DFT results

MnFe2Si3 (Cmmm) by PET-OMat-S (machine-learned potential) → bulk modulus B 171 GPa
InAlW$_{2}$O$_{8}$ (Cm) by DFT (PBEsol) → bulk modulus B 222 GPa
TaNaCs$_{2}$Se$_{4}$ (I$\bar{4}$2m) by vdW-DF3-opt1 → mean atomic volume 33 Å³ per atom
RuCaSi$_{2}$ (P4/mmm) by PET-OMAD-S (machine-learned potential) → bulk modulus B 112 GPa
scheelite-type CaMoO4 (I41/a), +0.5% biaxial strain in the (110) plane by DFT (r2SCAN) → lowest zone-centre optic mode frequency (negative when imaginary) 112.4 cm⁻¹
Li$_{2}$TeS (Cm) by DFT (r2SCAN) (remark: doubtful) → total (electronic + ionic) dielectric constant 11
W$_{2}$BiCuO$_{8}$ (P1), +1% biaxial strain parallel to (001), zero out-of-plane strain by DFT (PBEsol) → ⟨d$_{NN}$⟩ 1.878 angstrom, shortest Cu–X distance (X in the first shell) 1.842 angstrom, longest Cu–neighbour distance in the first coordination sphere 1.842 angstrom
NiRu$_{3}$Sc$_{2}$ (R$\bar{3}$m) by DFT (r2SCAN) → electron-phonon resistivity at 300 K 37 μΩ-cm
Cu$_{2}$Sr$_{4}$N (I4/mmm) by r2SCAN+SOC → mean atomic volume 29 Å³ per atom
BiLi$_{2}$Rb$_{4}$Sb (Amm2), +1.5% axial strain in the [001] direction by rev-vdW-DF2 → mean atomic volume 41 Å³ per atom
Ta2WSnSe8 (P3m1) by vdW-DF-cx → theoretical energy gap 0.0 eV
Zn$_{3}$Hg$_{2}$CdS$_{6}$ (P3m1) by PET-MAD-S 1.6+D3(BJ) (machine-learned potential) → bulk modulus B 67 GPa
BaTiS3 (R-3c) by PBEsol+DMFT → largest long-lived d-shell local moment in the paramagnetic state 0.028 μB, maximum equal-time d-shell moment 1.463 μB
Al$_{4}$NP$_{2}$As (Pm) by hybrid DFT (HSE06) (remark: doubtful: it includes the strain energy of another functional's geometry) → ΔH$_{f}$ -0.7 eV atom⁻¹
NiAu3 (I4/mmm) by DFT (PBEsol) → ab-plane ρ × λ 9.087 10⁻¹⁶ Ω m², ρλ product along [001] 8.955 10⁻¹⁶ Ω m²
Sr2CuGe (R3m) by hybrid DFT (HSE06) → theoretical energy gap 0.0 eV
PbSnCu$_{4}$Te$_{6}$ (Cm) by HSEsol+SOC → theoretical energy gap 0.0 eV
L12 Pd$_{3}$Cr (Pm$\bar{3}$m) by WC → net magnetization 0.0 μB/atom
CuNa$_{2}$CsS$_{2}$ (I4/mmm) by PET-OMat-S (machine-learned potential) → mean atomic volume 29 Å³ per atom
KLiS (P4/nmm) by PET-OMAD-S (machine-learned potential) → mean atomic volume 21 Å³ per atom
CaRu2GeP (I4mm) by DFT (r2SCAN) → ρλ product along [001] 11.77 10⁻¹⁶ Ω m²
GaCu$_{2}$ScO$_{4}$ (P$\bar{3}$m1) by PET-OMat-S (machine-learned potential) → elastic stiffness constant C$_{44}$ 18.29 GPa, Poisson's ratio (Hill) 0.360, polycrystalline longitudinal sound velocity 6.162 km/s, transverse wave speed c$_{T}$ in a polycrystalline solid 2.881 km/s, Θ$_{D}$ (elastic) 418.8 K
HfCaNa$_{2}$Te$_{4}$ (P2/m) by hybrid DFT (HSE06) → theoretical E$_{g}$^dir 0.897 eV
LiFeBr4 (Cmmm) by WC → net magnetization 0.0 μB/atom
Al$_{4}$Rh$_{3}$Ru (P4/mmm) by OFR2 → ΔH$_{f}$ -1.0 eV atom⁻¹
InRbSe (Cmcm), +2% axial strain in the [010] direction by r2SCANh → theoretical energy gap 0.6 eV
IrLu (P6$_{3}$/mmc) by AM05 → electronic density of states near the Fermi level (within about 0.2 eV) 0.959 states/eV per atom, ⟨v$_{F}$⟩ 3.759 10⁵ m/s
LaCuN (P4/nmm) by HISS → theoretical energy gap 0.0 eV
Sc$_{3}$Te$_{2}$Se (P$\bar{3}$m1) by DFT (PBEsol) → bulk modulus B 75 GPa
SrS$_{3}$ (Pc) by DFT (r2SCAN) → directionally averaged hole effective mass (harmonic mean) 0.950 mₑ, highest phonon frequency at q = 0 for the cell used in the calculation 477.1 cm⁻¹
BiAsO$_{4}$ (Pbcn) by DFT (PBEsol) → ΔH$_{f}$ -1.4 eV atom⁻¹; vs observed: BiAsO4 (phase not stated): formation enthalpy = -795.21 kJ/mol (298.15 K)
TiNbGe (I4/mmm) by HSEsol → electronic density of states near the Fermi level (within about 0.2 eV) 0.442 states/eV per atom